Calculated properties

According to r2SCAN, CdZn2Te3 [Cc] has a Kurtz–Perry effective second-harmonic generation coefficient d_KP of 49.6 pm/V, a largest second-harmonic generation d coefficient for all-parallel polarisations of 68.2 pm/V and a Miller δ of 0.161 pm/V.
At the r2SCAN level, Tb3WO6(BO3) [P6_3] shows a Kurtz–Perry effective second-harmonic generation coefficient d_KP of 0.44 pm/V, a largest second-harmonic generation d coefficient for all-parallel polarisations of 1.07 pm/V and a Miller δ of 0.014 pm/V.
At the r2SCAN level, MgInGaSe4 [I-4] shows a Kurtz–Perry effective second-harmonic generation coefficient d_KP of 20.5 pm/V, a largest second-harmonic generation d coefficient for all-parallel polarisations of 28.0 pm/V and a Miller δ of 0.186 pm/V.
According to r2SCAN, InNb3(PO4)6 [R3] has a Kurtz–Perry effective second-harmonic generation coefficient d_KP of 1.59 pm/V, a largest second-harmonic generation d coefficient for all-parallel polarisations of 2.18 pm/V and a Miller δ of 0.138 pm/V.
At the r2SCAN level, melilite-type Sr2ZnGe2O7 shows a Kurtz–Perry effective second-harmonic generation coefficient d_KP of 0.07 pm/V, a largest second-harmonic generation d coefficient for all-parallel polarisations of 0.09 pm/V and a Miller δ of 0.008 pm/V.
According to r2SCAN, Cu3NbTe2Se2 [Cmm2] has a Kurtz–Perry effective second-harmonic generation coefficient d_KP of 23.0 pm/V, a largest second-harmonic generation d coefficient for all-parallel polarisations of 35.6 pm/V and a Miller δ of 0.059 pm/V.
According to r2SCAN, Ba8PtSi2O14 [C2/m] has a Kurtz–Perry effective second-harmonic generation coefficient d_KP of 0.00 pm/V and a largest second-harmonic generation d coefficient for all-parallel polarisations of 0.00 pm/V.
At the r2SCAN level, YBi3V4O16 [C222] shows a Kurtz–Perry effective second-harmonic generation coefficient d_KP of 1.39 pm/V, a largest second-harmonic generation d coefficient for all-parallel polarisations of 1.89 pm/V and a Miller δ of 0.022 pm/V.
According to r2SCAN, POF [P2_1] has a Kurtz–Perry effective second-harmonic generation coefficient d_KP of 2.57 pm/V, a largest second-harmonic generation d coefficient for all-parallel polarisations of 4.45 pm/V and a Miller δ of 0.533 pm/V.
At the r2SCAN level, AgScSeS [R3m] shows a Kurtz–Perry effective second-harmonic generation coefficient d_KP of 20.7 pm/V, a largest second-harmonic generation d coefficient for all-parallel polarisations of 29.9 pm/V and a Miller δ of 0.060 pm/V.
According to r2SCAN, ordered Sr0.5Ca0.5Ga2O4 [Imm2] has a Kurtz–Perry effective second-harmonic generation coefficient d_KP of 0.80 pm/V, a largest second-harmonic generation d coefficient for all-parallel polarisations of 1.50 pm/V and a Miller δ of 0.068 pm/V.
At the r2SCAN level, BiAs2S4 [P1] shows a Kurtz–Perry effective second-harmonic generation coefficient d_KP of 63.1 pm/V, a largest second-harmonic generation d coefficient for all-parallel polarisations of 131 pm/V and a Miller δ of 0.101 pm/V.
At the r2SCAN level, 24R-SiC [R3m] shows a Kurtz–Perry effective second-harmonic generation coefficient d_KP of 6.26 pm/V, a largest second-harmonic generation d coefficient for all-parallel polarisations of 11.1 pm/V and a Miller δ of 0.036 pm/V.
At the r2SCAN level, Mg2MoO4(SeO3) [P2_1] shows a Kurtz–Perry effective second-harmonic generation coefficient d_KP of 0.57 pm/V, a largest second-harmonic generation d coefficient for all-parallel polarisations of 0.90 pm/V and a Miller δ of 0.065 pm/V.
According to r2SCAN, defect chalcopyrite CdGa2Se4 [I-4] has a Kurtz–Perry effective second-harmonic generation coefficient d_KP of 29.2 pm/V, a largest second-harmonic generation d coefficient for all-parallel polarisations of 39.8 pm/V and a Miller δ of 0.164 pm/V.
According to r2SCAN, ordered Ga0.5Al0.5Se0.5S0.5 [P3m1] has a Kurtz–Perry effective second-harmonic generation coefficient d_KP of 8.65 pm/V, a largest second-harmonic generation d coefficient for all-parallel polarisations of 12.7 pm/V and a Miller δ of 0.074 pm/V.